Compound  Symmetry  Case  Theory  Remark  Result
amorphous HfO2 surface with OH at an areal density of 6.7 nm⁻²  -  surface Hf atom (bonded to 6 O, and to N of the adsorbate; 3.2 Å below the adsorbate-free surface's top heavy atom) beside intact adsorbed NMe3, areal coverage of 0.84 per square nanometer  HSE06 ΔSCF on r²SCAN+rVV10 geometries  its lab check passed, but had no case like this; one small patch, and a learned potential made the glass; its calibration, in a metal, may not carry over; less sure for a transition metal in a compound  Hf 4f7/2 core ionization energy (relative to the vacuum level of the surface with no adsorbate, calibrated using one experimental peak) 20.77 eV
conversion of the ring species cyclo[C(CH2CH3)(O)CHCHCHCH]* to cyclo[C(CH2CH3)(O)CCHCHCH]* with release of H* onto Ru(10-15)  -  -  optB88-vdW//rev-vdW-DF2  not checked against measurements  reaction energy at infinite separation of the adsorbed species -0.04 eV
Cu(111) with adsorbed CH3C(O)NC  -  -  rev-vdW-DF2  -  q_ads (Bader) -0.64 e; ΔΦ_ads at an area of 0.9 nm² per adsorbate -0.67 eV; top harmonic vibrational frequency of the adsorbed species 3066 cm^-1
[Al(C3H3O4)(H2O)4]2+ = [Al(C3H2O4)(H2O)4]+ + H+ (aqueous)  -  ligand, in any protonation state: malonate  ωB97M-V/SMD//B3LYP-D4 with 12 explicit outer waters  this method missed its lab check; the method's mean absolute error on like measurements is 1.6 log units  −log₁₀ K_a (T = 25 °C) -1.9; standard Gibbs free energy of reaction at 25 °C -11.0 kJ/mol
W native oxide, modeled as a-WO3 with 4.1 OH/nm²  -  reaction [C4H12NSi]H* + HfCl4 → [C4H12NSi]HfCl3* + HCl at a full inhibitor layer of bis(dimethylamino)dimethylsilane (bound by SiMe2(NMe2)2 + 2 H* → SiC4H13N* + C2H7N; 2.0 per nm²), surface cell area 1.46 nm²  r²SCAN+rVV10  not checked against measurements; a product has no bond to the surface, and might desorb; one patch of a glass that a learned potential made; other bonds change too; the reference layer relaxed to a lower form  ΔE_r for non-interacting reactants going to non-interacting products 0.44 eV
the gas-phase dissociation AlMe3(py)⁺ → AlMe3⁺ + pyridine  -  py: pyridine  ωB97M-V//ωB97X-D3(BJ)  not checked against measurements  D(0 K) 2.41 eV
bare RuAl(110)  -  surface Ru atom (bonded to 6 Al and 4 Ru, and to N of the adsorbate; 0.2 Å above the adsorbate-free surface's top heavy atom; one of 2 alike) beside intact adsorbed NH2, coverage 1.00 per nm²  r²SCAN ΔSCF on r²SCAN+rVV10 geometries  its lab check passed, but had no case like this; its calibration, in a metal, may not carry over  Fermi-referenced Ru 3d5/2 XPS binding energy calibrated to a single measured peak 279.06 eV
Ga2O3 with an amorphous structure  -  Ga atom (bonded to 4 O; 3.40 Å from the defect) at an O vacancy (charge +2; the missing O was bonded to 3 Ga; nearest metals Ga at 2.1 Å, Ga at 2.1 Å, Ga at 2.3 Å, Ga at 2.7 Å and Ga at 3.1 Å)  r2SCAN meta-GGA  not checked against measurements; a learned potential made the glass; without the cell's charged background, about 0.2 eV higher per unit of positive charge; with the core hole its sign may differ  Ga 1s XPS binding energy shift (initial-state approximation) referenced to the mean of all Ga sites in the defect-free film 0.25 eV; ΔE_B(Ga 1s, initial state) with respect to the same site in the defect-free cell 0.33 eV
GaN(0001), with three Cl for every four top Ga atoms  -  etch step *GaCl + *N + HF(g) + HF(g) → *GaCl-F + *N-H + HF(g) (HF splitting its H-F bond over GaCl and N, with a second HF as the proton's relay), 1.05 nm² cell, N site starting with 1.93, 1.94, 1.95 and 1.98 Å bonds to Ga  rev-vdW-DF2//r²SCAN+rVV10  not checked against measurements; other bonds change too; the polar slab has an unscreened field; the product isn't quite the equation's  energy change of reaction, separated reactants to products after desorption 0.79 eV; reaction energy from the separated reactants to the adsorbed products, before desorption 0.71 eV
a-SiO2 slab with 4.1 surface OH per nm²  -  reaction O-H* + Ru(PhEt)(Et-chd) → O-Ru(PhEt)(Et-chd·H)* (Ru(PhEt)(Et-chd) = (1-ethyl-1,4-cyclohexadiene)(ethylbenzene)ruthenium) at a full inhibitor layer of acetic acid (bound by AcOH + OH* → C2H3O2* + H2O; 3.4 per nm²), less one molecule per cell,, cell footprint 1.45 nm², gas pressure set to 10 Pa  transition-state theory on rev-vdW-DF2//r²SCAN+rVV10  not checked against measurements; a spectator ligand has slipped on or left its metal; an unconfirmed saddle; one patch of a glass that a learned potential made; the slab has a lower form; with estimated vibrations  base-10 logarithm of the reverse rate coefficient in s⁻¹ at 250 °C 7.8
β-Si3N4  P63/m  interstitial C, charge +1, spin 1/2, about C1 symmetry, nucleus: Si with 4 N at 1.70 to 1.74 Å, 2.42 Å from the atom with the most spin  r²SCAN on HSE06 geometries  the isotropic part lacks core polarization  ²⁹Si isotropic hyperfine coupling constant -65.5 MHz; anisotropic part b of the silicon-29 hyperfine interaction (where A∥ = a + 2b) -3.62 MHz
the reaction CCCC* → 2 C2* on Ir(211)  -  -  optB88-vdW//rev-vdW-DF2  not checked against measurements  reaction energy at infinite separation of the adsorbed species -1.00 eV
hydroxylated anatase TiO2(001) surface (4.7 terminal OH/nm²)  -  N atom (in C4H13N2OTi; bonded to 2 C and Ti; one of 2 alike) of the adsorbed product of the step O-Ti(NMe2)3* + H2O → O-Ti(NMe2)2(OH)* + HNMe2 (earlier: Ti(NMe2)4 binds at O-H and loses NMe2 as HNMe2), areal coverage of 0.78 per square nanometer  PBEsol ΔSCF on r²SCAN+rVV10 geometries  not checked against measurements; the real surface's full reconstruction is left out; the product may have lower forms  N 1s binding energy shift relative to N bonded to 2 C and Ti in gas-phase TDMAT 0.06 eV
a-InGaZnO4 at a low density of 5.53 g/cm³  -  O atom (bonded to 1 In, 1 Ga and 1 Zn; 2.76 Å from the defect) at an O vacancy (charge 0; the missing O was bonded to 2 In, 1 Ga and 1 Zn; nearest metals Ga at 1.4 Å, Zn at 1.6 Å, In at 2.5 Å, In at 2.9 Å and Ga at 3.1 Å)  HSE06 on r²SCAN geometries  such values missed their lab check; a learned potential made the glass  ¹⁷O quadrupolar coupling constant C_Q 5.79 MHz
Mo(acac)3(ad) → Mo(CH3C(O)CC(CH3)O)(acac)2(ad) + H(ad) at the molybdenum (110) surface  -  acac: acetylacetonate  RPBE//rev-vdW-DF2  this method puts whole depositions too far uphill  reaction energy at infinite separation of the adsorbed species 0.04 eV
α-Ge  -  O(Ge) center, spin magnetic moments of 1 and 0 μB in charge states -1 and -2, respectively  HISS  it has rearranged away from the named sites; such values missed their lab check  luminescence band width at 0 K for capture of an electron by the defect with charge -1 0.10 eV; luminescence band width at 0 K for capture of a hole by the defect with charge -2 0.11 eV